We ran RPBE//rev-vdW-DF2 on AlH2Br* → AlH2* + Br* on W(110) (remark: this method puts whole depositions too far uphill) and found that its energy of reaction with all species adsorbed separately is 0.12 eV.
We ran r²SCAN on r²SCAN+rVV10 geometries on an O atom (bonded to P, and to Si of the surface) of intact adsorbed BuPO3H2 on amorphous SiO2 surface with F at an areal density of 4.1 atoms/nm² (at a coverage of 0.69/nm²) (remark: one small patch, and a learned potential made the glass; the surface is metastable, as it has a lower form) and found that its ground-state Bader charge of O is -1.57 e, its Bader charge on O in the core-hole state, including the charge of the hole is -0.89 e and its extra electrons in the adsorbate's Bader volumes with the core hole relative to the ground state (overestimate of charge transfer) is 0.15.
We ran HSE06 on r²SCAN geometries on an O atom (bonded to 2 In and 2 Zn; 3.49 Å from the defect) at an O vacancy holding one H (charge -1; as H on metal; the missing O was bonded to 2 In, 1 Ga and 1 Zn; nearest metals Ga at 1.8 Å, In at 2.1 Å, In at 2.2 Å, Zn at 2.2 Å and In at 3.5 Å) in amorphous oxide with a metal composition of In:Ga:Zn = 5:1:3 (remark: such values missed their lab check; a learned potential made the glass; it may ionize in a larger cell; metals trap two of the electrons, and in HSE06 such forms are almost never as stable as charge +1) and found that its ¹⁷O quadrupolar coupling constant C_Q is -3.30 MHz.
We ran PBEsol on r²SCAN geometries on a PKA on the S sublattice of WS2 (2H, PKA with 3 W neighbours, 150 atoms, T = 0 K, r2SCAN+rVV10 lattice, direction [-1 0.04 0.96 0.42], 4° from the closest bond vector, passing 0.2 Å from the W atom 2.4 Å ahead, one run with E_PKA = 17.2 eV) (remark: not checked against measurements) and found that its maximum potential energy along the trajectory relative to the perfect crystal is 14.74 eV.
When the gas-phase ion-pair formation e⁻ + P(NEtMe)2(OH) → P(NEtMe)(OH)⁻ + NEtMe⁺ (rearranged) + e⁻ is calculated with ωB97M-V//ωB97X-D3(BJ) (remark: not checked against measurements), the thermochemical threshold E_th(0 K) is 7.70 eV.
When a PKA on the C sublattice of SiC (P6_3mc) (4H, one of the symmetry-inequivalent sites, CN = 4 (Si), 192-atom box, 0 K, E_PKA = 22.6 eV, directed away from a NN ~3° off the bond line, 68° to the closest NN direction, 112° to c, impact parameter b = 1.6 Å for Si at 3.2 Å downrange, single run) is calculated with r²SCAN molecular dynamics, the time of maximum potential energy is 71.0 fs, the PKA displacement at the potential energy maximum is 4.94 Å, the minimum C–C distance reached in the cell is 1.24 Å, the shortest C-Si interatomic distance in the supercell during the trajectory is 1.60 Å and the minimum Si–Si distance reached in the cell is 2.40 Å.
When a shorted capacitor of polar (Pca21) ZrO2 (111) between Ru(0001) electrodes (6 cation planes thick, hcp Ru strained to fit the film, abrupt single-domain model, polarization counted from cubic fluorite, polarized from bottom to top, with one O vacancy just under cation plane 2 from the bottom (by its place in the cubic fluorite), on a site that is fourfold in the bulk, one per 46 Å², neutral cell) is calculated with PBEsol on r²SCAN+rVV10 geometries (remark: not checked against measurements; includes a local reversal of the film's polarization; the defect may be spread over several sites), the uncorrected E_form per vacancy with μ set by O2 at 0 K is 5.03 eV.
When zb-ZnO:Na,Al with Na on 4.17% and Al on 4.17% of cation sites (stress-free, Zn44Na2Al2O48 SQS supercell, one configuration) is calculated with r²SCAN+rVV10 (remark: not checked against measurements), the unit-cell parameter a is 4.544 Å.
When SiH3CH3 adsorbed on Si-terminated MnP-type RhSi(011) (axes b < a < c) precovered with 4.4 PF3 per nm² (1.58 nm² cell) is calculated with optB88-vdW//rev-vdW-DF2 (remark: the same calculation in rev-vdW-DF2 missed its lab check on clean surfaces), the E_ads (negative if bound) is -0.43 eV.
We ran HSE06 on Sc_Hf-Ta_Hf in HfZrO4 (Pc) (ordered alloy, ground-state structure in each charge state) (remark: the supercell may bias an open shell's anisotropy; not checked against measurements) and found that its ∂E^f/∂ε_biax, (001) plane, tensile ε > 0, q = +1, E_F = VBM is 68 meV/% and its dE_f/dε (uniaxial stress ∥ [100], tensile ε > 0, q = +1, E_F = E_VBM) is 9 meV/%.
We ran HSE06 (partly with r²SCAN force constants) + T-matrix and Boltzmann transport on interstitial Fe in wurtzite GaN (P63mc) (charge +1, 3 unpaired electrons, no free-carrier scattering, 1e20 defects/cm³, averaged over directions) (remark: the same calculation in r2SCAN missed its lab check on dopants that give free carriers; the defect's scattering is probably a little low; leaves out scattering by the defect's spin or reorientation) and found that its lattice contribution to thermal conductivity at room temperature including boundary scattering with L_b = 20 nm is 14.9 W/(m·K), its lattice contribution to thermal conductivity at room temperature including boundary scattering with L_b = 100 nm is 30.7 W/(m·K) and its lattice contribution to thermal conductivity at room temperature including boundary scattering with L_b = 1000 nm is 59.4 W/(m·K).
When O interstitial near the amorphous Al2O3/amorphous InGaZnO4 interface (distance to interface 1 = 4.4 Å, in a-InGaZnO4, CN(O) = 2 at q = +2, CN(Ga) = 2 and CN(Zn) = 1 at q = -2) is calculated with HISS (remark: one site in one model; includes a wider rearrangement of the stack; the defect moves or rebonds away from this site; not converged with the cell's size; the same calculation in HSE06 missed its lab check), the effective correlation energy U (negative for negative-U behavior), charge state -1 is -0.65 eV.
When gaseous SiMe (name: methylsilicon) is calculated with binary-encounter-Bethe (BEB) theory on G0W0 levels//ωB97X-D3(BJ) (remark: not checked against measurements), the electron-impact ionisation rate coefficient for Maxwellian electrons at kT = 2 eV is 8.2e-16 m³/s, the electron-impact ionisation rate coefficient for Maxwellian electrons at kT = 3 eV is 4.2e-15 m³/s, the electron-impact ionisation rate coefficient for Maxwellian electrons at kT = 5 eV is 1.8e-14 m³/s and the electron-impact ionisation rate coefficient for Maxwellian electrons at kT = 10 eV is 7.1e-14 m³/s.
When a germanium dangling bond back-bonded to three germanium atoms near the interface of HfO2 with Ge(001) (0.7 Å into the Ge from interface 2, the lower (001) face of Ge against HfO2, total charge 0, reaction: Ge• + H2 → Ge-H + H) is calculated with RPBE (remark: one path at one site in one model; an end point may not be fully relaxed; not checked against measurements), the reaction energy for infinitely separated reactants and products is 1.73 eV.
When a dangling bond of Si3≡C• type near the Al2O3/4H-SiC(0001) interface (0.9 Å into the 4H-SiC from interface 2, the C face, (000-1), of 4H-SiC against Al2O3, total charge +1, reaction: C-H → bare C + H in a nearby bond) is calculated with r2SCAN (remark: one path at one site in one model; the bonds that change differ from those named; the same calculation in HSE06 missed its lab check), the energy of the transition state relative to the neutral passivated site alone and a hole at the valence edge of 4H-SiC is 3.20 eV and the energy of the final state relative to the neutral passivated site alone and a hole at the valence edge of 4H-SiC is 0.77 eV.
When interstitial O near the interfaces of Hf0.5Zr0.5O2 on an interfacial SiO2 layer on Si(001) (1.5 Å into the amorphous SiO2 from interface 3, the second interface of SiO2 with Hf0.5Zr0.5O2, bonded to 1 O + 1 Si at charge 0, bonded to 2 Si at charge -2) is calculated with HSE06 (remark: one site in one model; not converged with the cell's size; this method missed its lab check), the effective correlation energy U (negative for negative-U behavior), charge state -1 is -1.02 eV.
When the gas-phase dissociative electron attachment e⁻ + NbF4Cl → NbF3Cl + F⁻ is calculated with CCSD(T)//ωB97X-D3(BJ) (remark: not checked against measurements), the thermochemical threshold E_th(0 K) is 1.81 eV.
We ran r²SCAN+rVV10 on the tetragonal polymorph of Hf0.5Zr0.5O2 (P42/nmc) with 3.12% of its cation sites taken by Al and 3.12% by P (stress-free, Hf15Zr15AlPO64 SQS supercell, one configuration) (remark: the tetragonal cell is distorted, and is tetragonal only on average; the cell is held, and may deform if free) and found that its average transverse effective charge Z*_T of Al is 3.30 e, its average transverse effective charge Z*_T of Hf is 5.27 e, its average transverse effective charge Z*_T of Zr is 5.36 e, its average transverse effective charge Z*_T of P is 4.17 e and its average transverse effective charge Z*_T of O is -2.61 e.
We ran r2SCAN on N replacing O in the TiN(001)/m-HfO2(010)/TiN(001) stack with 3.7 additional O per square nanometre (monoclinic HfO2 region, 4.3 Å away from the last atomic plane of the electrode at interface 1, bonded to 3×Hf, 9.4×10¹³ cm⁻²) (remark: one site in one model; only its sign was checked against measurements) and found that its change in electron barrier height, ΔΦ_B,n (positive = higher EWF) is 0.15 eV.
We ran r2SCAN on an added Ca atom in a-Ga2O3 (in charge state +2, mean value across supercells) (remark: a learned potential made the glass) and found that its Bader charge of Ca at the start of migration is 1.63 e, its total magnetization at the starting point of the migration path is 0.0 μB, its nearest-neighbor distance of Ca in the initial state of migration is 2.23 Å and its strain energy of the amorphous host at the initial state of the hop is 2.28 eV.
We ran rev-vdW-DF2//r²SCAN+rVV10 on the reaction Ba* + F* + HCOOH(g) → Ba(HCOO)* + HF(g) at a top Ba atom (originally bonded to 7 F) on BaF2(111) (1.48 nm² cell) (remark: not checked against measurements) and found that its ligand uptake energy (negative = exothermic) is 0.26 eV.
When interstitial hydrogen near the interface between amorphous SiO2 and monolayer MoS2 (0.4 Å into monolayer MoS2 from interface 2, bonded to 1 O in charge state +1 and to 1 S in charge state -1) is calculated with r²SCAN+rVV10 (remark: one site in one model; the same calculation in HSE06 missed its lab check), the E(+1/-1) − E_v, 1L-MoS2 is 1.71 eV.
When Ta_Zr-H_i in monoclinic ZrO2 (P2_1/c) (charge +1, spin 1/2, about C1 symmetry, nucleus: Zr with 7 O at 2.05 to 2.28 Å, 3.43 Å from the atom with the most spin) is calculated with PBEsol on HSE06 geometries (remark: not checked against measurements; this charge is never the stable one), the ⁹¹Zr quadrupole coupling constant C_Q is -24.8 MHz.
When Pca2₁ HfO2 with 6.25% La on cation sites, compensated by vacancies on 1.56% of O sites (film orientation (001), biaxial strain -2%, one Hf30La2O63 SQS, switching path: uniform, polar ↔ spacer layer swap) is calculated with HSE06 on r²SCAN+rVV10 geometries, the calculated electronic band gap (at the transition state) is 5.29 eV.